Computed values

| formula | case | theory | remark | result |
|---|---|---|---|---|
| an adlayer of PF3 on Ru(0001) | 1.02 nm² cell | r2SCAN+rVV10//rev-vdW-DF2 | - | average E_ads at 6.9 adsorbates/nm², negative for exothermic adsorption -1.70 eV |
| adlayer of tmeda on Ni/Si-terminated NiSi(010) (axes b < a < c) | 1.73 nm² cell, tmeda: tetramethylethylenediamine | RPBE//rev-vdW-DF2 | not checked against measurements | average E_ads at 0.6 adsorbates/nm², negative for exothermic adsorption -0.57 eV; average E_ads at 1.2 adsorbates/nm², negative for exothermic adsorption 0.01 eV; average E_ads at 1.7 adsorbates/nm², negative for exothermic adsorption 0.04 eV; average E_ads at 2.3 adsorbates/nm², negative for exothermic adsorption 0.41 eV |
| an adlayer of AlCl on Ir(111) | 1.03 nm² cell | rev-vdW-DF2 | not checked against measurements; at best metastable in rev-vdW-DF2 | average E_ads at 12.6 adsorbates/nm², negative for exothermic adsorption -2.80 eV |
| PF3-covered Al-terminated RuAl(100) | periodic surface cell of 1.07 square nanometres | optB88-vdW//rev-vdW-DF2 | not checked against measurements | average E_ads at 0.9 adsorbates/nm², negative for exothermic adsorption -1.93 eV; average E_ads at 1.9 adsorbates/nm², negative for exothermic adsorption -1.83 eV; average E_ads at 2.8 adsorbates/nm², negative for exothermic adsorption -1.71 eV |
| molybdenum (111) surface with adsorbed NO | periodic surface cell of 1.2 square nanometres | optB88-vdW//rev-vdW-DF2 | the surface itself rearranges | average E_ads at 15.8 adsorbates/nm², negative for exothermic adsorption -2.62 eV |
| an adlayer of AlCl on Ni(111) | 0.85 nm² cell | rev-vdW-DF2 | not checked against measurements | average E_ads at 9.4 adsorbates/nm², negative for exothermic adsorption -3.03 eV; average E_ads at 10.6 adsorbates/nm², negative for exothermic adsorption -2.83 eV |
| an adlayer of atomic Zn on Rh(111) | 1.01 nm² cell | RPBE//rev-vdW-DF2 | not checked against measurements; lies above a mixture of thinner and denser layers in rev-vdW-DF2 | average E_ads at 4.0 adsorbates/nm², negative for exothermic adsorption -1.30 eV; average E_ads at 6.0 adsorbates/nm², negative for exothermic adsorption -1.34 eV; average E_ads at 7.9 adsorbates/nm², negative for exothermic adsorption -1.35 eV; average E_ads at 9.9 adsorbates/nm², negative for exothermic adsorption -1.38 eV; average E_ads at 11.9 adsorbates/nm², negative for exothermic adsorption -1.39 eV; average E_ads at 13.9 adsorbates/nm², negative for exothermic adsorption -1.43 eV |
| an adlayer of AlF on W(110) | 1.14 nm² cell | r2SCAN+rVV10//rev-vdW-DF2 | not checked against measurements; lies above a mixture of thinner and denser layers in rev-vdW-DF2 | average E_ads at 3.5 adsorbates/nm², negative for exothermic adsorption -3.67 eV; average E_ads at 5.3 adsorbates/nm², negative for exothermic adsorption -3.62 eV |
| an adlayer of CH3 on Si-terminated tetragonal WSi2(112) | 1.24 nm² cell | RPBE//rev-vdW-DF2 | not checked against measurements | average E_ads at 0.8 adsorbates/nm², negative for exothermic adsorption -2.54 eV; average E_ads at 3.2 adsorbates/nm², negative for exothermic adsorption -2.48 eV; average E_ads at 4.8 adsorbates/nm², negative for exothermic adsorption -2.41 eV |
| Si-terminated IrSi(011) bearing a NO adlayer (axes b < a < c) | periodic surface cell of 1.57 square nanometres | RPBE//rev-vdW-DF2 | not checked against measurements; the surface itself rearranges; lies above a mixture of thinner and denser layers in rev-vdW-DF2 | average E_ads at 8.9 adsorbates/nm², negative for exothermic adsorption -0.66 eV; average E_ads at 9.5 adsorbates/nm², negative for exothermic adsorption -0.59 eV |
| cobalt (0001) surface with adsorbed NH3 | periodic surface cell of 0.85 square nanometres | r2SCAN+rVV10//rev-vdW-DF2 | not checked against measurements; at best metastable in rev-vdW-DF2 | average E_ads at 7.1 adsorbates/nm², negative for exothermic adsorption -0.48 eV |
| adlayer of cod molecules on the (111) surface of copper | 0.9 nm² cell, cod: 1,5-cyclooctadiene | r2SCAN+rVV10//rev-vdW-DF2 | not checked against measurements; at best metastable in rev-vdW-DF2; a forced packing, past saturation | average E_ads at 4.4 adsorbates/nm², negative for exothermic adsorption 1.28 eV |
| surface-bound NO on the mixed Al/Rh-terminated (110) plane of RhAl | periodic surface cell of 1.01 square nanometres | rev-vdW-DF2 | not checked against measurements; lies above a mixture of thinner and denser layers in rev-vdW-DF2 | average E_ads at 8.9 adsorbates/nm², negative for exothermic adsorption -1.48 eV; average E_ads at 9.9 adsorbates/nm², negative for exothermic adsorption -1.46 eV |
| an adlayer of iPr-dad on Co/Si-terminated CoSi2(110) | 1.62 nm² cell, iPr-dad: 1,4-diisopropyl-1,4-diazabutadiene | rev-vdW-DF2 | not checked against measurements | average E_ads at 0.6 adsorbates/nm², negative for exothermic adsorption -2.69 eV; average E_ads at 1.2 adsorbates/nm², negative for exothermic adsorption -2.69 eV; average E_ads at 1.9 adsorbates/nm², negative for exothermic adsorption -2.32 eV; average E_ads at 2.5 adsorbates/nm², negative for exothermic adsorption -1.48 eV |
| an adlayer of CH3 on Al/Ni-terminated NiAl(110) | 0.94 nm² cell | rev-vdW-DF2 | not checked against measurements; a forced packing, past saturation | average E_ads at 11.7 adsorbates/nm², negative for exothermic adsorption -1.34 eV |
| an adlayer of C6H6 on Mo/N-terminated β-Mo2N(001) | 1.08 nm² cell | RPBE//rev-vdW-DF2 | not checked against measurements | average E_ads at 0.9 adsorbates/nm², negative for exothermic adsorption -0.90 eV; average E_ads at 1.9 adsorbates/nm², negative for exothermic adsorption -0.76 eV |
| CO adlayer on the Si-terminated C49-TiSi2(021) surface (a < c < b) | periodic surface cell of 1.36 square nanometres | RPBE//rev-vdW-DF2 | not checked against measurements | average E_ads at 11.1 adsorbates/nm², negative for exothermic adsorption -0.36 eV; average E_ads at 11.8 adsorbates/nm², negative for exothermic adsorption -0.27 eV |
| PF3-covered Si-terminated NiSi2(111) | periodic surface cell of 1.15 square nanometres | optB88-vdW//rev-vdW-DF2 | not checked against measurements | average E_ads at 1.7 adsorbates/nm², negative for exothermic adsorption -0.08 eV; average E_ads at 2.6 adsorbates/nm², negative for exothermic adsorption -0.12 eV |
| an adlayer of NH3 on Si-terminated HfSi(210) (axes b < c < a) | 1.07 nm² cell | rev-vdW-DF2 | not checked against measurements | average E_ads at 6.5 adsorbates/nm², negative for exothermic adsorption -0.79 eV; average E_ads at 7.5 adsorbates/nm², negative for exothermic adsorption -0.72 eV |
| an adlayer of cod on Al-terminated θ-CuAl2(001) | 1.46 nm² cell, cod: 1,5-cyclooctadiene | RPBE//rev-vdW-DF2 | not checked against measurements; a forced packing, past saturation | average E_ads at 3.4 adsorbates/nm², negative for exothermic adsorption 0.64 eV; average E_ads at 5.5 adsorbates/nm², negative for exothermic adsorption 4.57 eV |
| NO-covered Si-terminated tetragonal MoSi2(112) | periodic surface cell of 1.24 square nanometres | RPBE//rev-vdW-DF2 | not checked against measurements | average E_ads at 0.8 adsorbates/nm², negative for exothermic adsorption -1.74 eV |
| adlayer of iPr-dad on Co/Si-terminated CoSi(100) | 1.56 nm² cell, iPr-dad: 1,4-diisopropyl-1,4-diazabutadiene | r2SCAN+rVV10//rev-vdW-DF2 | not checked against measurements; the energy of spin polarization is rev-vdW-DF2's; the slab's lower magnetic state isn't used | average E_ads at 0.6 adsorbates/nm², negative for exothermic adsorption -3.16 eV; average E_ads at 2.6 adsorbates/nm², negative for exothermic adsorption -1.94 eV |